1. α-cristobalite SiO2(101) with 4.9 single silanols per nm², band of the antisymmetric C-H stretch of CH3 bonded to N (the lower in wavenumber of 2 such; 5 modes per cell) at the reacting site after the step Zr-O-H* + Hf(NMe2)4 → Zr-O-Hf(NMe2)3* + HNMe2 (earlier: ZrCl4 binds at O-H and loses Cl as HCl, then H2O replaces the grafted group's Cl with OH, releasing HCl (three times)), 1.6 nm² cell: rev-vdW-DF2 (remark: such values missed their lab check in r2SCAN+rVV10; the product may have lower forms) harmonic vibrational frequency (intensity-weighted average) 2894 cm^-1
2. monoclinic HfO<sub>2</sub>, yttrium–aluminum defect pair (Y<sub>Hf</sub>–Al<sub>Hf</sub>), charge -1, spin 1/2, about C1 symmetry, nucleus: Hf with 7 O at 2.07 to 2.21 Å, 3.17 Å from the atom with the most spin: r2SCAN on HSE06 geometries (remark: this charge is never the stable one; the isotropic part lacks core polarization) A<sub>iso</sub>(¹⁷⁷Hf) -9.11 MHz, dipolar ¹⁷⁷Hf hyperfine coupling constant T (A∥ = a<sub>iso</sub> + 2T) -0.41 MHz
3. (Na, Ga) co-doped layered hexagonal ZnO with 16.7% Na and 16.7% Ga on the cation sites, layers held flat, no applied stress, one SQS realization with cell contents Zn<sub>32</sub>Na<sub>8</sub>Ga<sub>8</sub>O<sub>48</sub>: r2SCAN+rVV10 (remark: not checked against measurements) energy difference from the wurtzite phase, E − E<sub>wurtzite</sub> 59.6 meV per formula unit
4. surface reaction SiHCl<sub>3</sub>(ads) → SiCl<sub>3</sub>(ads) + H(ads) on Ni/Si-terminated NiSi(111) initially covered with 6.9 Cl adatoms per nm², surface cell area 1.16 nm²: RPBE//rev-vdW-DF2 (remark: the barrier may be too high, as the path starts above the reactants' lowest state; the layer rearranges into a higher form than its reference, and a lower one may exist) E<sub>TS</sub> − E(gas-phase reactant) 2.19 eV
5. zinc-blende AlP, calcium at the aluminum position (Ca<sub>Al</sub>): DD-RSH-CAM (remark: this method missed its lab check on levels) emission bandwidth at 300 K for electron capture by a center of charge 0 0.34 eV
6. Ge(111) covered by 1 ML H (one per top Ge atom), etch step (*Ge)3Ge(NH2) + HCl(g) → (*Ge)2GeCl(NH2) + *GeH (HCl breaking the Ge-Ge back bond), 1.25 nm² surface cell: r2SCAN+rVV10 ΔE<sub>ZPE</sub> for the barrier measured from the adsorbed state -0.17 eV, zero-point energy correction to the transition-state energy, relative to the separated reactants -0.02 eV, ZPVE correction to ΔE<sub>rxn</sub> (product relative to separated reactants) 0.06 eV
7. Ag atom occupying an Ta site in amorphous Ni<sub>50</sub>Ta<sub>50</sub>, site-averaged: RPBE on r2SCAN geometries (remark: not checked against measurements; a learned potential made the glass; only 2 sites gave a value; sites were chosen for an easy hop of the host's atom) dopant–vacancy pair binding energy, adjacent Ta vacancy, positive if attractive 0.19 eV, vacancy-mediated migration barrier into an adjacent Ta vacancy 0.15 eV
8. Ir(111) with one fcc-bound O atom per four top-layer Ir atoms (2×2 periodicity), Cl atom (in Cl4Ta; bonded to Ta, and to Ir of the surface; Cl-Ta 2.56 Å, Cl-surface Ir 2.40 Å; one of 2 alike) of reacted TaCl5 (split into Cl4Ta (on Ir and O) and Cl (on Ir)), surface coverage 0.98 nm⁻²: r2SCAN ΔSCF on r2SCAN+rVV10 geometries (remark: not checked against measurements; other products may be lower) ΔE<sub>B</sub>(Cl 2p3/2) + Φ(adsorbate-free surface), relative to the average over 5 Cl bonded to Ta in gaseous TaCl<sub>5</sub> -2.24 eV, initial-state part of the Cl 2p3/2 shift (relative to Cl bonded to Ta in gaseous TaCl5, a mean over 5 such atoms, after adding the adsorbate-free surface's work function) 0.23 eV, final-state (screening) part of the Cl 2p3/2 shift (relative to Cl bonded to Ta in gaseous TaCl5, a mean over 5 such atoms, after adding the adsorbate-free surface's work function) -2.47 eV